Calculated properties

Y2B3C2 in Cmmm, orthorhombic, r²SCAN meta-GGA geometry, axes labelled b, c, a from longest to shortest / r²SCAN / specific Sharvin conductance, (001) plane 0.462 ×10¹⁵ S/m² / specific Sharvin conductance, (100) plane 0.504 ×10¹⁵ S/m² / specific Sharvin conductance, (010) plane 0.646 ×10¹⁵ S/m² / specific Sharvin conductance, (110) plane 0.515 ×10¹⁵ S/m² / specific Sharvin conductance, (101) plane 0.493 ×10¹⁵ S/m² / specific Sharvin conductance, (011) plane 0.478 ×10¹⁵ S/m²
monoclinic HfO2(001) sandwiched between Ti3AlC(001) electrodes, O atom (bonded to 3 Hf at 2.04 to 2.21 Å; 3.1 Å from the defect's centre; 4.3 Å into the monoclinic HfO2(001) from the electrode's outer plane) at Al on Hf's site (2.8 Å into the monoclinic HfO2(001) from the electrode's outer plane) in a stack / PBEsol ΔSCF on r²SCAN geometries (remark: atoms' shifts narrowly missed their lab check; one small model of the interface; the stack's own moments are left out; the shift's zero is unsure by a few tenths of an eV) / O 1s binding energy shift referenced to the average in defect-free monoclinic HfO2(001) at 3–5.5 Å from the metal -0.41 eV / initial-state term of ΔEB(O 1s) relative to the mean EB at 3–5.5 Å from the metal in defect-free monoclinic HfO2(001) -0.43 eV / final-state (screening) component of the O 1s binding-energy shift with respect to the mean peak position 3–5.5 Å from the metal in monoclinic HfO2(001) without the defect 0.02 eV
melt-quenched amorphous InGaZnO4 (quench rate 270 K/ps), O atom (bonded to 1 In, 2 Ga and 1 Zn at 1.89 to 2.27 Å), defect-free, melt-quenched sample 6 / HSE06 on r²SCAN geometries (remark: such values missed their lab check; a learned potential made the glass) / nuclear quadrupole coupling constant C_Q of ¹⁷O 1.92 MHz
zinc-blende indium arsenide, point defect Mg_In, 1×10²⁰ cm⁻³ of defects in the -1 charge state, neglecting phonon-carrier scattering / HSE06 (partly with r²SCAN force constants) + T-matrix and Boltzmann transport (remark: the same calculation in r2SCAN missed its lab check on dopants that give free carriers; the defect's scattering is probably a little low; the change in the bonds probably reaches beyond the atoms calculated) / phonon thermal conductivity at room temperature with mean free paths limited to 20 nm by boundary scattering 3.02 W/(m·K) / phonon thermal conductivity at room temperature with mean free paths limited to 100 nm by boundary scattering 6.36 W/(m·K) / phonon thermal conductivity at room temperature with mean free paths limited to 1000 nm by boundary scattering 12.8 W/(m·K)
α-cristobalite SiO2(101) with 4.9 single silanols per nm², C atom (in a molecule with no bond to the surface; bonded to O and 2 C; one of 2 alike) of intact adsorbed 2,2,6,6-tetramethyl-3,5-heptanedione (enol), coverage 0.61 per nm² / PBEsol ΔSCF on r²SCAN+rVV10 geometries (remark: its lab check passed, but had no case like this) / binding energy Eb of the carbon 1s level with respect to the vacuum level of the surface without adsorbates (calibrated to one measured line) 292.68 eV
diamond cubic silicon, (Cr_i–Al_Si) defect complex, charge q = +1, electron spin 2, symmetry ≈ Cs / DD-PBE0 on HSE06 geometries / total spin population on the Al atoms 0.01 electrons / total spin population on the Cr atoms 3.42 electrons / total spin population on the Si atoms 0.57 electrons
initially bare (0001) surface of α-Al2O3 after O → 2 F exchange at 7.3 O sites per nm², 1.37 nm^2 surface supercell / r²SCAN+rVV10 (remark: a rebuilt layer, which a real surface needn't reach; from a provisional projection) / pre-modification mean ICOHP of the back bonds to O that survive, at surface Al that becomes bonded to 1 added F -4.73 eV / ⟨ICOHP⟩ of intact Al–O backbonds, after modification, surface Al with 1 added F -4.83 eV
monoclinic (P21/c) ZrO2 with Y on 6.25% of the cation sites and Nb on 6.25% of the cation sites, stress-free, one quasi-random Zr28Y2Nb2O64 cell / r²SCAN (remark: not checked against measurements) / tr(ε∞)/3 4.89
monoclinic Hf0.5Zr0.5O2 of space group P21/c doped with Ga at a 6.25% cation-site fraction and F at a 3.12% anion-site fraction, fully relaxed, single Hf15Zr15Ga2O62F2 SQS / r²SCAN+rVV10 / ⟨Z*⟩ of Ga 3.55 e / ⟨Z*⟩ of Hf 5.14 e / ⟨Z*⟩ of Zr 5.23 e / ⟨Z*⟩ of O -2.57 e / ⟨Z*⟩ of F -1.52 e
a free-standing (100) film of 8 cation layers cut from tetragonal (P42/nmc) HfO2, indexed on a 3.6 × 3.6 × 5.2 Å cell, with 5 H2O taken up on each face per 37 Å² cell / r²SCAN on r²SCAN+rVV10 geometries (remark: the same calculation in r2SCAN+rVV10 missed its lab check; it may have no barrier to the lower form; only metastable) / specific surface energy (mean of both faces, relative to the crystal and free H2O at 0 K) -0.82 J/m2
surface reaction BH2OH_ads → BH2_ads + OH_ads over Ru(0001) / rev-vdW-DF2 (remark: not checked against measurements) / reaction energy with each species adsorbed separately 0.73 eV
GaAs(110) fully covered with Ga-OH and As-H groups (one OH per top Ga, one H per top As), Si atom (in C3H9Si; bonded to 3 C, and to O of the surface) of the adsorbed product of the step O-H* + SiMe3(NMe2) → O-SiMe3* + HNMe2, adsorbed at a surface density of 0.74 × 10¹⁴ per cm² / PBEsol ΔSCF on r²SCAN+rVV10 geometries (remark: not checked against measurements; the surface is metastable, as it has a lower form; the product may have lower forms) / Si 2p3/2 binding energy minus that of Si coordinated by one N and 3 C in gas-phase N-(trimethylsilyl)dimethylamine -0.81 eV
the reaction Si2H6* + F* → SiH3SiH2* + HF* on Mo(110) precovered with 10.7 F per nm², 1.12 nm² cell / optB88-vdW//rev-vdW-DF2 (remark: not checked against measurements; the layer rearranges into a higher form than its reference, and a lower one may exist; an adsorbed state may be short-lived; it may split as it lands; the layer has a lower arrangement that the search missed) / reaction energy with each species adsorbed separately -0.56 eV
amorphous indium gallium zinc oxide with an atomic ratio of In:Ga:Zn = 4:2:3, O atom (bonded to 3 In and 1 Zn; 3.08 Å from the defect) at an O vacancy (charge 0; the missing O was bonded to 4 In; nearest metals In at 2.2 Å, In at 2.2 Å, In at 2.4 Å, In at 2.4 Å and In at 3.1 Å) / LAK on r²SCAN geometries (remark: such values missed their lab check; a learned potential made the glass; the sign means little, as η is near 1) / nuclear quadrupole coupling constant C_Q of ¹⁷O -1.77 MHz
amorphous indium gallium zinc oxide with an atomic ratio of In:Ga:Zn = 1:1:4, In atom (bonded to 6 O; 3.98 Å from the defect) at interstitial H (charge +1; as a hydroxyl; nearest metals Zn at 2.3 Å, Ga at 2.5 Å, Zn at 2.5 Å, In at 2.6 Å and Zn at 2.9 Å) / r²SCAN (remark: such values missed their lab check, which had only other elements; a learned potential made the glass; includes a lasting rearrangement of the glass) / ¹¹⁵In NQCC (C_Q) -340 MHz / EFG asymmetry parameter η 0.52
the reaction Mo(NH2)Br* → Mo(NH2)* + Br* on Mo/N-terminated β-Mo2N(001) / harmonic transition-state theory on RPBE//rev-vdW-DF2 / 300 °C reverse rate constant per site at unit coverages, log10(k/s⁻¹) 12.5
the aqueous cleavage of the Ge-H bond of GeF3-H by F⁻, 3 further explicit waters, etchant at 1 mol/L, associative path / ωB97M-V/C-PCM//B3LYP-D4 (remark: this method missed its lab check; no saddle was found, so a constrained structure stands in for it) / ΔG at 25 °C from the separated reactants to the first transition state (Ge–O bond formation with hydrogen transfer) 48.6 kJ/mol
the gas-phase dissociative electron attachment e⁻ + BCl(PH3) → B(PH3) + Cl⁻ / ωB97M-V//ωB97X-D3(BJ) (remark: not checked against measurements; a ground state's spin is unsure; the neutral has a lower form) / 0 K thermochemical threshold energy 1.39 eV
substitutional Cu at a top-layer Si site of the Si-terminated Mo3Si(110) surface / r²SCAN+rVV10 on rescaled rev-vdW-DF2 geometries (remark: the same calculation in rev-vdW-DF2 missed its lab check on pure metals) / E_sub (Cu replacing Si, solid Cu and Si as references) 2.02 eV / impurity segregation energy, E(this site) − E(same site type 3.2 Å deep) 0.51 eV
clean W(110), N atom (in N2; bonded to N, and to 3 W of the surface; one of 2 alike) of reacted N2O (split into N2 (on W) and O (on W)), adsorbed at a surface density of 0.88 × 10¹⁴ per cm² / r²SCAN+rVV10 (remark: other products may be lower) / N–N bond length 1.33 angstrom / shortest N(adsorbate)–W(surface) bond length 2.09 angstrom / largest N(adsorbate)–W(surface) bond distance 2.22 angstrom / vertical distance above the highest heavy atom of the adsorbate-free surface 1.4 angstrom
the reaction CH3CH2CH3* → CH3CH2CH2* + H* on Rh(111) / rev-vdW-DF2 (remark: this method missed its lab check) / forward barrier Ea,fwd, referenced to the adsorbed reactant 0.62 eV / ETS − E(gas-phase reactant) 0.19 eV
the reaction CoH(PF3)4* → Co(PF3)4* + H* on Al/Co-terminated CoAl(110) / optB88-vdW//rev-vdW-DF2 (remark: the same calculation in rev-vdW-DF2 missed its lab check) / forward barrier Ea,fwd, referenced to the adsorbed reactant 0.29 eV / ETS − E(gas-phase reactant) -0.44 eV
aqueous cleavage of the Si-O bond of Si(CH3)2(OSi(CH3)3)-OSi(CH3)3 by OH⁻, extra explicit waters: 3, etchant: 1 M, mechanism: associative / r²SCAN-D4/SMD//B3LYP-D4 (remark: this method missed its lab check; the change with temperature is unreliable) / log₁₀(k_TST/s⁻¹) per bond (80 °C, [etchant] = 1 M) -2.3
gaseous [LiBr]2, name: lithium bromide dimer / ωB97M-V//ωB97X-D3(BJ) / weight of Li-centered 2s orbitals in the rearranged anion's excess-electron orbital 86 % / excess-electron MO character beyond the occupied free-atom AO shells in the rearranged anion 10 % / RMS radius of the excess-electron orbital in the rearranged anion 2.9 angstrom
gaseous Zr(NEt2)4⁺, doublet, cation of: tetrakis(diethylamido)zirconium / ωB97X-D3(BJ) / Hirshfeld charge on Zr 0.64 e / least positive Hirshfeld charge on one diethylamido ligand -0.02 e / most positive Hirshfeld charge on one diethylamido ligand 0.39 e / Hirshfeld spin population on the Zr atom 0.00 / lowest Hirshfeld spin population on one diethylamido ligand 0.03 / highest Hirshfeld spin population on one diethylamido ligand 0.94
HgPt5P in P4/mmm, tetragonal, r2SCAN-relaxed structure / LAK / specific Sharvin conductance, (001) plane 0.412 ×10¹⁵ S/m² / specific Sharvin conductance, (100) plane 0.480 ×10¹⁵ S/m² / specific Sharvin conductance, (110) plane 0.472 ×10¹⁵ S/m² / specific Sharvin conductance, (101) plane 0.478 ×10¹⁵ S/m² / specific Sharvin conductance, (111) plane 0.478 ×10¹⁵ S/m²
AlFI2 adsorbed on Al-terminated γ-TiAl(110) / optB88-vdW//rev-vdW-DF2 (remark: the same calculation in rev-vdW-DF2 missed its lab check; some starts fell apart, so it may be short-lived) / binding energy to the surface (negative if bound) -2.35 eV / formation energy w.r.t. Al(s) + HF(g) + HI(g) + H2(g) -5.66 eV
wurtzite ZnO in P63mc, Ni on Zn's site, charge +1, 3 unpaired electrons, no free-carrier scattering, 1e20 defects/cm³ / HSE06 (partly with r²SCAN force constants) + T-matrix and Boltzmann transport (remark: the same calculation in r2SCAN missed its lab check on dopants that give free carriers; the defect's scattering is probably a little low; leaves out scattering by the defect's spin or reorientation; the longest shear waves are probably too slow) / mode-averaged phonon-defect scattering rate at ν = 0.5 THz 0.0044 ns⁻¹ / mode-averaged phonon-defect scattering rate at ν = 1 THz 0.074 ns⁻¹
reaction Ti(cyclo[CCHCHCHCH])(N(CH3)2)3* → Ti(N(CH3)2)3* + cyclo[CCHCHCHCH]* on Si-terminated C49-TiSi2(021) (axes a < c < b) / harmonic transition-state theory on optB88-vdW//rev-vdW-DF2 (remark: the same calculation in rev-vdW-DF2 missed its lab check on barriers) / log10(k1/s⁻¹), forward step, T = 200 °C 4.9 / log10(k1/s⁻¹), forward step, T = 300 °C 6.4 / log10(k1/s⁻¹), forward step, T = 400 °C 7.5 / 300 °C reverse rate constant per site at unit coverages, log10(k/s⁻¹) 2.6
rhodium aluminide in Pm-3m, cubic, O at a vacancy trap on the Al sublattice / RPBE on rescaled r²SCAN geometries (remark: not checked against measurements) / log₁₀ cv for 50% O trapping at 100 °C (cv in vacancies per host atom) -3.8 / log₁₀ cv for 50% O trapping at 400 °C (cv in vacancies per host atom) -2.6 / log₁₀ cv for 50% O trapping at 800 °C (cv in vacancies per host atom) -2.1
aluminum substituted for nickel at the coincidence-site-lattice (CSL) interface of NiAl(110) and Ru(0001), one antisite atom per 0.93 nm², matched at 8:15 surface cells, rotated by 30°, Ru strained by -0.2% and -2.2% / r²SCAN (remark: not checked against measurements; an idealized interface, with no sites tried inside the Ru) / segregation energy at the most stable site, relative to a substitutional site in bulk NiAl (negative = favorable segregation) -1.45 eV
gaseous Si(OMe)2(OtBu), name: (tert-butoxo)dimethoxosilicon / binary-encounter-Bethe (BEB) theory on Hartree-Fock orbitals with an ωB97M-V threshold (remark: not checked against measurements) / Maxwell-averaged electron ionisation rate coefficient ⟨σv⟩ at Te = 2 eV 5.4e-16 m³/s / Maxwell-averaged electron ionisation rate coefficient ⟨σv⟩ at Te = 3 eV 3.7e-15 m³/s / Maxwell-averaged electron ionisation rate coefficient ⟨σv⟩ at Te = 5 eV 2.4e-14 m³/s / Maxwell-averaged electron ionisation rate coefficient ⟨σv⟩ at Te = 10 eV 1.4e-13 m³/s